pristine tungsten (110) substrate, surface W atom (bonded to 10 W, and to I of the adsorbate; level with the adsorbate-free surface's top heavy atom; one of 10 alike) beside reacted SiI4 (split into Si (on W) and 4 × I (on W)), coverage 0.88 per nm² by r2SCAN+rVV10 (remark: other products may be lower) → minimum bond distance r_min(W–W) 2.65 angstrom, largest bonded W–W distance 3.19 angstrom, d(W–I_ads) 2.82 angstrom